DFT results

ordered HgS0.6Te0.4 (I-4m2) was studied in MACE-MPA-0 (machine-learned potential), where its elastic stiffness coefficient c44 equals 20.17 GPa, its isotropic Poisson ratio (VRH) equals 0.349, its polycrystalline longitudinal sound velocity equals 2.808 km s⁻¹, its S-wave velocity of the polycrystalline material equals 1.351 km s⁻¹ and its θD from the mean sound velocity equals 144.2 K.

Within Stillinger-Weber (force field), ordered Cd0.8Hg0.2Se (I-4) is found to have an elastic stiffness coefficient c44 of 32.96 GPa, an isotropic Poisson ratio (VRH) of 0.273, a polycrystalline longitudinal sound velocity of 3.817 km s⁻¹, a S-wave velocity of the polycrystalline material of 2.133 km s⁻¹ and a θD from the mean sound velocity of 233.4 K.

Within MACE-MPA-0 (machine-learned potential), TaHfInC (tantalum hafnium indium carbide) (P-3m1) is found to have an elastic stiffness coefficient c44 of 85.65 GPa, an isotropic Poisson ratio (VRH) of 0.261, a polycrystalline longitudinal sound velocity of 4.880 km s⁻¹, a S-wave velocity of the polycrystalline material of 2.774 km s⁻¹ and a θD from the mean sound velocity of 358.4 K.

PrAgO (praseodymium silver oxide) (P4/nmm) was studied in MACE-MPA-0 (machine-learned potential), where its elastic stiffness coefficient c44 equals 17.75 GPa, its isotropic Poisson ratio (VRH) equals 0.311, its polycrystalline longitudinal sound velocity equals 3.809 km s⁻¹, its S-wave velocity of the polycrystalline material equals 1.995 km s⁻¹ and its θD from the mean sound velocity equals 241.0 K.

Within PET-OMAD-S (machine-learned potential), Al2As3BiGa2 (R3m) is found to have an elastic stiffness coefficient c44 of 26.41 GPa, an isotropic Poisson ratio (VRH) of 0.282, a polycrystalline longitudinal sound velocity of 4.286 km s⁻¹, a S-wave velocity of the polycrystalline material of 2.362 km s⁻¹ and a θD from the mean sound velocity of 268.9 K.

Within PET-MAD-S 1.6 (machine-learned potential), intermetallic AlZr2Ti (P4/mmm) is found to have an elastic stiffness coefficient c44 of 64.23 GPa, an isotropic Poisson ratio (VRH) of 0.351, a polycrystalline longitudinal sound velocity of 5.000 km s⁻¹, a S-wave velocity of the polycrystalline material of 2.396 km s⁻¹ and a θD from the mean sound velocity of 295.8 K.

Within MACE-MPA-0 (machine-learned potential), MgPb3Se3Te (R3m) is found to have an elastic stiffness coefficient c44 of 8.84 GPa, an isotropic Poisson ratio (VRH) of 0.389, a polycrystalline longitudinal sound velocity of 2.242 km s⁻¹, a S-wave velocity of the polycrystalline material of 0.955 km s⁻¹ and a θD from the mean sound velocity of 99.41 K.

Within PBEsol, La2AgSi (lanthanum silver silicide) (Fm-3m) is found to have an elastic stiffness coefficient c44 of 27.25 GPa, a Drude plasma energy ħω_p averaged over directions of 3.035 eV, a product of resistivity and electron mean free path, averaged over directions of 18.40 10⁻¹⁶ Ω m², an isotropic Poisson ratio (VRH) of 0.359, a polycrystalline longitudinal sound velocity of 3.665 km s⁻¹ and a S-wave velocity of the polycrystalline material of 1.718 km s⁻¹.